DFT results

## Ba2Pd3O5 (space group Cmmm), at 20 GPa
DFT (PBEsol) results
computed band gap: 0.0 eV

## cubic barium titanate, [001]–[110] shear strain: +3%
GW (G₀W₀@PBE) results
computed band gap: 3.0 eV
experimental value: unstrained BaTiO3 (Pm-3m): band gap = 3.41 eV (thermal gap from high-temperature equilibrium conductivity (above 600 C), conductivity minimum vs PO2)

## Al5Co6Nb (space group Cmmm)
HISS results
computed band gap: 0.0 eV

## N-Nb2O5 (space group C2/m), -3.6% biaxial strain in the (001) plane
hybrid DFT (HSE06) results
computed band gap: 3.5 eV
experimental value: unstrained Nb2O5 (amorphous): band gap = 3.4 eV